DFT results

Cd2SeSO8 (Amm2), on the lattice of Cu2SeSO8 by DFT (PBEsol) → theoretical smallest direct gap 3.032 eV
RbCa4AsO3 (P-6m2), +1.6% uniaxial strain along [0001] by HSE06@PBE → theoretical smallest direct gap 2.415 eV